SiF2I adsorbate on the Si termination of HfSi(210) (axis convention b < c < a) / rev-vdW-DF2 / shortest F-Hf distance (adsorbate F, surface Hf) 2.31 Å / shortest Si-Hf distance (adsorbate Si, surface Hf) 2.63 Å / shortest I-Hf distance (adsorbate I, surface Hf) 2.98 Å / largest F-Si bond length inside the adsorbate 1.75 Å / Si-I bond length of the adsorbed species 2.74 Å